Calculated properties

monolayer BN on a polar monolayer of α-In2Se3-type Al2Se3, √7×√7 on √3×√3 cells, rotated by 11°, the polar layer strained to fit, as the polar layer's dipole switches from away from BN to toward it
functional: rev-vdW-DF2
remark: not checked against measurements; sensitive to the choice of valence shells
change in energy: 0.34 meV/Å²